compound; case; theory; nearest surface Ru distance from adsorbate O [Å]
atomic O adsorbed on Ru(0001) precovered with 1.9 (EtCp) per nm²; 1.59 nm² cell; rev-vdW-DF2; 2.00